Computed values

| Crystal | Symmetry | Case | Theory | Remark | Result |
|---|---|---|---|---|---|
| gaseous OsO2Cl2 | - | name: dichlorodioxoosmium | ωB97M-V without VV10//ωB97X-D3(BJ) | - | magnitude of the dipole moment 0.49 D |
| clean tungsten (110) surface | - | ordered monolayer of the phosphonic acid C11H25O3P (R-PO(OH)2 → RPO3H* + ½ H2, R = undecyl), 3.54 molecules per nm², 1 per cell | optB88-vdW on rev-vdW-DF2 geometries | not checked against measurements; noisy by about 0.05 eV | WF of the uncoated surface 5.06 eV |
| single N-for-O substitution in an amorphous InGaZnO4 model obtained by cooling at 270 K ps⁻¹ | - | at an O site originally bonded to Zn at 1.93 Å, In at 2.06 Å, In at 2.13 Å | HSE06 | a learned potential made the glass; not checked against measurements, and a related check on crystals missed; a single hole may be bound too weakly; one site in one model | acceptor level (−1/0) below Ec -0.10 eV; acceptor level (−1/0) above Ev 2.54 eV |
| OH-covered (0001) face of α-Al2O3 bearing 15.3 bridging OH groups per square nanometre | - | ordered monolayer of the aminosilane C12H29NSi (O-H* + R-SiMe2(NMe2) → O-SiMe2R* + HNMe2, R = octyl), 3.41 molecules per nm², 2 per cell | optB88-vdW on rev-vdW-DF2 geometries | this kind of calculation missed its lab check; such changes were mostly too negative | work function change upon coating (vacuum level shift, no band bending) 0.50 eV |
| isolated F⁰–I⁰ atom pair | - | lowest electronic state found, the interaction energy over the bare nuclei's repulsion | scalar-relativistic r2SCAN | not checked against measurements | V(r)/[Z₁Z₂e²/(4πε₀r)] at a separation of 1.1 Å 0.00695; V(r)/[Z₁Z₂e²/(4πε₀r)] at a separation of 1.2 Å 0.00421; V(r)/[Z₁Z₂e²/(4πε₀r)] at a separation of 1.3 Å 0.00236; V(r)/[Z₁Z₂e²/(4πε₀r)] at a separation of 1.4 Å 0.00112; V(r)/[Z₁Z₂e²/(4πε₀r)] at a separation of 1.5 Å 0.000306; V(r)/[Z₁Z₂e²/(4πε₀r)] at a separation of 1.6 Å -0.000223 |
| GaP | F-43m, #216 | Sb_Ga at the (110) APB, after sliding sideways from the ideal structure, charge 0 | PBEsol on rescaled r2SCAN geometries (VASP) | not checked against measurements; the reference site may not be converged | segregation energy at the site closest to the fault plane (negative = bound) -0.701 eV |
| wurtzite BeO | P6_3mc, #186 | Ti_{Be} center | HSE06 | this method missed its lab check on levels | photoluminescence linewidth at 300 K for recombination of a valence-band hole with the defect in charge state 0 0.84 eV |
| Co | P6_3/mmc, #194 | N_{i} center, ferromagnetic, most stable site, N next to 6 Co | RPBE | - | ħω_min of the three N normal modes (frozen host) 67 meV; N vibrational energy ħω (middle of three modes, frozen host lattice) 67 meV; energy of the highest of the three local vibrational modes of N in a frozen host lattice 68 meV |
| RhCl(CO)* dissociation to RhCl* + CO* on CO-precovered Rh(111) (6.0 CO nm⁻²) | - | 1.01 nm² cell | harmonic transition-state theory on r2SCAN+rVV10//rev-vdW-DF2 | the same calculation in rev-vdW-DF2 missed its lab check on clean surfaces' barriers; only an estimate, as no saddle converged; the slab's lower magnetic state isn't used; may be too fast, as any rise to the separated fragments isn't counted | 200 °C forward rate constant, log10(k/s⁻¹) 4.5; 300 °C forward rate constant, log10(k/s⁻¹) 6.0; 400 °C forward rate constant, log10(k/s⁻¹) 7.1 |
| gaseous SnHCl3 | - | name: trichlorohydridotin | binary-encounter-Bethe (BEB) theory on Hartree-Fock orbitals with an ωB97M-V threshold | not checked against measurements | rate coefficient for ionization by electron impact (Maxwell–Boltzmann distribution, k_BT_e = 2 eV) 1.7e-16 m³/s; rate coefficient for ionization by electron impact (Maxwell–Boltzmann distribution, k_BT_e = 3 eV) 1.9e-15 m³/s; rate coefficient for ionization by electron impact (Maxwell–Boltzmann distribution, k_BT_e = 5 eV) 1.5e-14 m³/s; rate coefficient for ionization by electron impact (Maxwell–Boltzmann distribution, k_BT_e = 10 eV) 8.7e-14 m³/s |
| hexagonal La2O3 | P-3m1, #164 | V_{O} center, on the O site with 6 La neighbours at a mean 2.73 Å, net spin 0 μB at charge +2 and 1 μB at charge +1, in a metastable form at charge +2 | DD-r2SCAN | such values missed their lab check | reorganisation energy λ for q = +2, starting at the q = +1 equilibrium geometry 0.88 eV; SHR in charge state +2, from the geometry of charge state +1 40; effective harmonic phonon energy of the q = +2 potential energy curve in the +2/+1 configuration coordinate diagram 16 meV; reorganisation energy λ for q = +1, starting at the q = +2 equilibrium geometry 1.06 eV; SHR in charge state +1, from the geometry of charge state +2 41; effective harmonic phonon energy of the q = +1 potential energy curve in the +2/+1 configuration coordinate diagram 20 meV |
| gaseous tris(dimethylamido)gallium (Ga(NMe2)3) | - | Ga atom (bonded to 3 N), isolated molecule | r2SCAN+rVV10 | - | internuclear distance of the gallium-nitrogen bond 1.81 Å |
| surface reaction SiCl3N(CH3)2(a) → SiCl2N(CH3)2(a) + Cl(a) on the Si termination of hexagonal MoSi2(10-11) | - | - | harmonic transition-state theory on RPBE//rev-vdW-DF2 | the saddle is mainly another motion than the bond's breaking; the reactant is unbound in this method, so this means little | 200 °C forward rate constant, log10(k/s⁻¹) -2.0; 300 °C forward rate constant, log10(k/s⁻¹) 0.2; 400 °C forward rate constant, log10(k/s⁻¹) 1.8 |
| loss of one H atom from adsorbed SiH2Br2 to the surface, forming SiHBr2* and H*, on Si-terminated TaSi2(10-12) | - | - | optB88-vdW//rev-vdW-DF2 | not checked against measurements | reaction energy with each species adsorbed separately -0.45 eV |
| clean Si0.75Ge0.25(001)-(2×1) strained to Si (−1.0%) | - | reaction Si2H6(g) → Si2H5* + H* (dissociative adsorption) at the two atoms of one dimer (bare Si and bare Si), 2.36 nm² cell | transition-state theory on HSE06-D3(BJ)//r2SCAN+rVV10 | r2SCAN+rVV10 missed its lab check on barriers; one random arrangement of the alloy | log k (base 10, s⁻¹) referenced to the adsorbed state, T = 1000 °C 10.8 |
| Cu(111) + 4.6 F nm⁻² (terrace) | - | etch step *CuF + *F → CuF2(g) (the Cu is an adatom, and takes F from the terrace), 0.88 nm² cell | r2SCAN+rVV10 | not checked against measurements | energy of reaction to the adsorbed products, desorption energy not included -0.42 eV |
| gas-phase dissociation InMe2(NEtMe)⁺ → InMe2⁺ + NEtMe | - | - | ωB97M-V//ωB97X-D3(BJ) | not checked against measurements | dissociation energy D_0 1.61 eV |
| pristine (100) surface of TiN | - | reaction MoCl5 → MoCl4* + Cl* at a full inhibitor layer of pyrrole (bound by pyrrole → C4H4N* + ½ H2; 3.9 per nm²), less one molecule per cell,, 1.78 nm² cell, gas at 10 Pa | transition-state theory on r2SCAN+rVV10 | not checked against measurements; from a constrained structure, not a true saddle; the inhibitors move aside, over an unknown barrier; the product can fall back, so it assumes a further step that takes 1 s; with estimated vibrations | lg(r_net / s⁻¹) per site, competing pathways excluded, T = 250 °C 3.8; lg(r_net / s⁻¹) per site, competing pathways excluded, T = 400 °C 3.2; lg(r_net / s⁻¹) per site, competing pathways excluded, T = 550 °C 2.7 |
| amorphous multicomponent oxide with In, Ga and Zn cations in a mole ratio of 3:1:1 | - | O atom (neighbours In at 2.12 Å (which has 6 O), In at 2.14 Å (6 O), In at 2.18 Å (5 O), In at 2.28 Å (4 O); 3.66 Å from the defect) at an O vacancy (charge 0; the missing O was bonded to 3 In; nearest metals In at 1.7 Å, In at 2.0 Å, In at 2.6 Å, Zn at 3.3 Å and In at 3.6 Å) | r2SCAN with half a core hole | such values missed their lab check; a learned potential made the glass | O K-edge NEXAFS onset shift referenced to the same atom without the defect -0.17 eV; O K-edge absorption centroid shift relative to the same atom without the defect -0.02 eV |
| the gas-phase reaction Hf(CH3O)3Cp + cyclo[NHSiH2NHSiH2] → Hf(cyclo[NSiH2NHSiH2])(CH3O)3 + CpH | - | second reactant: a molecular model of a silazane ring of two Si; surface modeled: silicon nitride | ωB97X-D3(BJ) | - | distance between the newly bonded Hf and N atoms in the first product 2.05 Å; Mayer bond order between the newly bonded Hf and N atoms in the first product 0.93; charge on Hf in the first product from Hirshfeld population analysis 0.88 e; new H–C bond length in the second product 1.11 Å; H-C Mayer BO (bond formed, product 2) 0.92 |
| monoclinic HfO2 | - | Fe_{i} center, charge -1, spin 1/2, about C1 symmetry, nucleus: Hf with 7 O at 2.08 to 2.28 Å and 1 Fe at 2.74 Å, 2.74 Å from the atom with the most spin | DD-PBE0 on HSE06 geometries | - | Voronoi atomic spin population ρ -0.104 electrons |
| pristine Mo(110) | - | one impact of a neutral 5 eV H atom, incident along the normal, aimed at a point 0.1 Å from the highest Mo atom, on a line that passes 0.10 Å from Mo at the top and 1.47 Å from Mo 2.1 Å below the top, slab at 0 K, at the moment of the greatest force on the projectile | r2SCAN molecular dynamics | one trajectory, not a mean; leaves out the loss to the electrons, which may be larger | force F exerted on the projectile 34.4 eV/Å; internuclear distance between the projectile and the closest Mo atom 1.07 Å; projectile depth below the topmost host atom (negative if above) -1.06 Å; projectile's kinetic energy 0.07 eV |
| one Pt atom on a free-standing pristine HfSe2 monolayer with the octahedral 1T structure | - | where it lands, in a periodic sheet of 48 atoms | HSE06+rVV10 on r2SCAN+rVV10 geometries | - | E_HOMO vs. vacuum level on the side with the atom -6.16 eV; ε_LUMO relative to E_vac on the atom's side -4.77 eV |
| Fe | Im-3m | interstitial H, ferromagnetic, most stable site, H next to 4 Fe, H taken from H2 gas | RPBE | - | solution energy without ZPE correction 0.29 eV; heat of solution with zero-point correction 0.38 eV |
| isolated slab with 5 metal-atom layers built from bulk ferroelectric Pca21 Hf0.5Zr0.5O2 in the (111) orientation | - | polar axis c, Hf and Zr in alternate planes, at +3% biaxial strain, with 1 × (OH⁻ added on the positive face and H⁺ added on the negative face) per 48 Å² cell | r2SCAN+rVV10 | not checked against measurements | average bond length of OH coordinated to 2 cations on the negatively polarized surface 2.23 Å; average Bader charge of OH coordinated to 2 cations on the negatively polarized surface -0.72 e |
| bare C54-phase TiSi2(001) | - | reaction [C2H6N]* + HfCl4 → Cl* + [C2H6N]HfCl3 at a full inhibitor layer of (dimethylamino)trimethylsilane (bound by SiMe3(NMe2) → SiC3H9* + C2H6N*; 1.3 per nm²), 1.57 nm² cell | optB88-vdW//r2SCAN+rVV10 | not checked against measurements; from a constrained structure, not a true saddle; the slab has a lower form; the top may be a constrained point on the way into the layer | ETS relative to the separated reactants -0.66 eV |
| (001) face of bare monoclinic WO3 | - | ordered monolayer of the thiol C11H24S (R-SH → RS* + H*, R = undecyl, H* on a surface anion), 3.69 molecules per nm², 2 per cell | rev-vdW-DF2 | protons moved, so the layer isn't quite the equation's product | number of gauche dihedrals in the tail chains 0 per cell; mean molecule–substrate bond count 1 per molecule; mean bonding distance between sulfur in the molecule and tungsten in the surface 2.86 Å |
| beta-Ga2O3 | - | Ti_{Ga} center, on the 4i site with 6 O neighbours at a mean 2.00 Å | DD-RSH-CAM | this method missed its lab check on levels | photoluminescence linewidth at 300 K for recombination of a valence-band hole with the defect in charge state 0 0.74 eV |
| atomic F on NH2/NH3-covered GaN(0001) (NH2 on 75% and NH3 on 25% of top Ga atoms) | - | coverage 0.95 per nm², reacted: HF (with H from the surface, unbound) | RPBE-D3//r2SCAN+rVV10 | not checked against measurements; the slab has an unscreened polarization field; other products may be lower | reactive adsorption energy from the gas (negative if exothermic) -2.08 eV |
| Si0.5Ge0.5(100)(2×1) with one H per dimer atom | - | etch step (*Ge)2(*SiH)GeH + HF(g) + H2O(g) → (*Ge)2(*SiH)GeF + H2(g) + H2O(g) (HF replacing H, with H2O as the proton's relay), 1.22 nm² cell | r2SCAN+rVV10 | one random arrangement of the alloy | new Ge–F bond length in the product 1.76 Å |
| amorphous multicomponent oxide with In, Ga and Zn cations in a mole ratio of 2:2:1 | - | Ga atom (bonded to 4 O; 3.07 Å from the defect) at interstitial H (charge -1; as H on metal; nearest metals In at 1.9 Å, In at 2.0 Å, Ga at 2.6 Å, Ga at 3.1 Å and In at 3.1 Å) | HSE06 on r2SCAN geometries | such values missed their lab check; a learned potential made the glass; usually not the lowest form at this charge | C_Q(⁷¹Ga) 10.6 MHz |
| 3C-SiC (F-43m) with Bi on 1.56% of the C sites (7.6×10²⁰ cm⁻³) | - | periodic array of neutral dopants, at the undoped r2SCAN lattice, no spin-orbit coupling | r2SCAN | not checked against measurements | electron–dopant scattering potential (rms matrix element × cell volume) for states 1.44 Å⁻¹ apart and 0.00 eV from the band edge 190 eV Å³ |